{"compound": "reactant-side complex (gas-phase silylation, CuI + SiH2Cl2 → Cu(SiHCl2) + HI)", "system": "S = 0", "method": "ωB97X-D3(BJ)", "Cu–I distance (bond broken in the reaction) [Å]": 2.37, "Cu-I Mayer bond order (bond broken by the reaction)": 1.03, "H–Si distance (bond broken in the reaction) [Å]": 1.47, "H-Si Mayer bond order (bond broken by the reaction)": 0.95, "Cu-Si internuclear distance for the bond formed in going from reactants to products [Å]": 2.89, "Mayer bond order of the Cu–Si bond formed in the reaction": 0.09}